Computed values

P63/mmc AlTi4N3(0001) on P-4m2 InGaP2(100) [zincblende (110)] by r2SCAN+rVV10 -> minimum atom–atom distance between film and substrate 2.35 angstrom, interface dipole 0.29 eV
orthorhombic YBO3(100) deposited on skutterudite CoSb3(110) by r2SCAN+rVV10 -> minimum atom–atom distance between film and substrate 1.96 angstrom
Pm-3m YB6(111) on I41md TaAs(001) by r2SCAN+rVV10 -> minimum atom–atom distance between film and substrate 2.18 angstrom, work function difference (YB6 minus TaAs) -0.12 eV
P6/mmm YSi2(10-11) on P-3m1 CaMg2N2(0001) by r2SCAN+rVV10 -> minimum atom–atom distance between film and substrate 1.74 angstrom, interface dipole 1.36 eV